Simulation summary

compound	space group	functional	refractive indices for light polarised (across c)	refractive indices for light polarised (along c)
Al2 S5 Se1 Zn3	R3, No. 146	r²SCAN	2.250	2.261